First-principles data

With CCSD(T)//PBE0-D3(BJ), we obtain for the gas-phase reaction Sn(OiPr)2 → SnH(OiPr) + Me2CO (remark: not checked against measurements; the saddle lies below the separated products) an enthalpy of activation, ΔH‡, at T = 298 K for one step of 114.5 kJ/mol.
Calculations on the reaction Si-O + H2O → Si-OH + H-O of one molecule with one Si-O bond in ZrSiO₄ in the amorphous state (at the bond with the lowest transition state found) with PBE0-D3(BJ) on r2SCAN+rVV10 geometries (remark: barely checked against measurements; a learned potential made the glass; probably about 0.2 eV too low, to judge by coupled cluster on molecules; the search is unsure in glasses with a metal; includes the molecule's move from another atom, where it may react more easily) yield a transition-state energy above the molecule's lowest state beside the bond of 0.68 eV.
Calculations on Al_Hf in monoclinic HfO₂ (charge -1) with r2SCAN yield an Al–O distance (7th nearest O atom) of 2.77 angstrom and a bond-stretching force constant k between Al and its 7th closest O atom of -1.8 eV/Å².
With r2SCAN+rVV10, we obtain for In(NMe2)3 adsorbed on amorphous InGaZnO4 with 6.9 OH per nm² (coverage 0.86 per nm², intact) (remark: one small patch, and a learned potential made the glass; the surface is metastable, as it has a lower form) a net QTAIM charge of the adsorbate of 0.21 e and an adsorbate-induced shift of the vacuum level of -0.97 eV.
Calculations on H interstitial in amorphous In-Ga-Zn-O (In:Ga:Zn = 1:4:1) (Fermi level at the conduction band minimum, against ½H2) with DD-PBE0 (remark: a learned potential made the glass; not checked against measurements) yield a σ of the defect formation energy E^f over all sampled sites for q = +1 of 0.28 eV and an RMS deviation of the formation energy from its site average (q = -1, q = -1 limited to hydride configurations) of 0.42 eV.
With PBEsol on HSE06 geometries, we obtain for the model's 5 O atoms bonded to two Ga and one Zn in the amorphous InGaZnO4 in a stack of amorphous InGaZnO₄ capped with amorphous Al₂O₃ (remark: atoms' shifts narrowly missed their lab check; one small model of the interface) an average initial-state oxygen 1s core-level binding energy shift with respect to the mean line position within the amorphous InGaZnO₄ of -0.08 eV, a lowest initial-state shift ΔEB of the O 1s level relative to its mean in the interior of the amorphous InGaZnO₄ of -0.21 eV and a highest O 1s core-level BE shift excluding final-state effects, referenced to the mean line inside the amorphous InGaZnO₄ of 0.04 eV.
Calculations on the reaction BH3(g) → BH2* + H* (dissociative adsorption) at the two atoms of one dimer (bare Ge and bare Ge) on clean Ge₀.₈₇₅Sn₀.₁₂₅(001)-(2×1) strained to Ge (−1.9%) (2.56 nm² cell) with r2SCAN+rVV10 (remark: this method missed its lab check on barriers; one random arrangement of the alloy) yield an activation energy from the adsorbed state of 0.14 eV and an energy of the transition state above the separated reactants of -1.33 eV.
Calculations on the gas-phase dissociation InMeI → InMe + I with r2SCAN-D4//ωB97X-D3(BJ) (remark: not checked against measurements) yield a BDE at 0 K of 1.89 eV.